Simulation summary

Q: What does GGA-PBEsol give for Al2 In1 N3 (P3m1) (P = 1.5 GPa)?
A: The lowest Γ-point phonon frequency excluding acoustic modes (imaginary reported as negative) is 105.0 1/cm, the mean phonon thermal conductivity κ_ph at a temperature of 300 K is 82.23 W/mK, the κ_L (⊥ c, 300 K) is 101.9 W/mK, the c-axis lattice thermal conductivity at room temperature is 42.96 W/mK and the isotropic average of the lattice thermal conductivity tensor at room temperature in the absence of isotopic disorder is 82.73 W/mK.

Q: What does r²SCAN give for Ca1 Cd1 Sr1 (P4/nmm)?
A: The lowest Γ-point phonon frequency excluding acoustic modes (imaginary reported as negative) is 57.82 1/cm.

Task: estimate the PET-OMat-S (machine-learned potential) result for nickel monoaluminide (Pmmn).
Answer: lowest Γ-point phonon frequency excluding acoustic modes (imaginary reported as negative) 113.5 1/cm

Task: estimate the r²SCAN result for ordered GaP0.4Sb0.6 (R3m).
Answer: lowest Γ-point phonon frequency excluding acoustic modes (imaginary reported as negative) 38.13 1/cm, mean phonon thermal conductivity κ_ph at a temperature of 300 K 17.84 W/mK, κ_L (⊥ c, 300 K) 19.92 W/mK and isotropic average of the lattice thermal conductivity tensor at room temperature in the absence of isotopic disorder 18.23 W/mK

Q: What does LDA give for At3 Ga2 (I4_1/amd)?
A: The lowest Γ-point phonon frequency excluding acoustic modes (imaginary reported as negative) is -35.89 1/cm.

Task: estimate the GGA-PBEsol result for As1 Cu3 Te4 (I-42m).
Answer: lowest Γ-point phonon frequency excluding acoustic modes (imaginary reported as negative) 53.41 1/cm

Task: estimate the GGA-PBEsol result for Nb2AuC (R3m).
Answer: lowest Γ-point phonon frequency excluding acoustic modes (imaginary reported as negative) 93.64 1/cm, phonon resistivity ρ_ph perpendicular to c at room temperature 29.40 μΩ-cm, phonon-limited electrical resistivity ρ_c at room temperature 38.32 μΩ-cm, λ_e-ph 0.681 and electron mean free path λ (300 K) 3.290 nm

Task: estimate the SevenNet-l3i5 (machine-learned potential) result for Al2GeS (I-42d).
Answer: lowest Γ-point phonon frequency excluding acoustic modes (imaginary reported as negative) 87.24 1/cm

Q: What does HSE06 give for Hg1 Mg1 P4 Sn2 (I-4) (uniaxial [001] strain of -1.6%)?
A: The lowest Γ-point phonon frequency excluding acoustic modes (imaginary reported as negative) is 55.73 1/cm.

Task: estimate the GGA-PBEsol result for Bi2 Ca1 O6 (P-31m) (biaxial ε_∥ = +0.5%, (0001) plane).
Answer: lowest Γ-point phonon frequency excluding acoustic modes (imaginary reported as negative) 72.07 1/cm

Task: estimate the GGA-PBEsol result for Al2 As2 Cs2 S1 (C2/m) (at the lattice parameters of Cs2Al2P2S).
Answer: lowest Γ-point phonon frequency excluding acoustic modes (imaginary reported as negative) 49.46 1/cm, direction-averaged optical dielectric constant 6.547 and n_∞ (orientational average) 2.559

Task: estimate the r²SCAN result for Cu2HgSiSTe2Se (Cm) (+1.2% shear strain between [001] and [010]).
Answer: lowest Γ-point phonon frequency excluding acoustic modes (imaginary reported as negative) 22.42 1/cm

Task: estimate the LDA result for BCl (P42/nmc) (at 1.5 GPa).
Answer: lowest Γ-point phonon frequency excluding acoustic modes (imaginary reported as negative) -40.87 1/cm

Task: estimate the GGA-PBEsol result for Ag5 Ga1 Zr1 (P4/mmm).
Answer: lowest Γ-point phonon frequency excluding acoustic modes (imaginary reported as negative) 66.26 1/cm, phonon resistivity ρ_ph perpendicular to c at room temperature 53.49 μΩ-cm, phonon-limited electrical resistivity ρ_c at room temperature 58.86 μΩ-cm, λ_e-ph 0.970 and electron mean free path λ (300 K) 2.177 nm

Task: estimate the GGA-PBEsol result for Cd3 Se1 Te2 (P-3m1).
Answer: lowest Γ-point phonon frequency excluding acoustic modes (imaginary reported as negative) 19.83 1/cm

Q: What does SG4 give for In1 Ta3 (Pm-3n) (P = 6 GPa) (remark: doubtful)?
A: The lowest Γ-point phonon frequency excluding acoustic modes (imaginary reported as negative) is 71.91 1/cm.